## ordered Ta0.5Nb0.5W0.5Mo0.5 (P4_222, tetragonal)
PET-OMat-S (machine-learned potential) results
transverse speed of sound in a polycrystal: 2.103 km/s
elastic Debye temperature: 274.8 K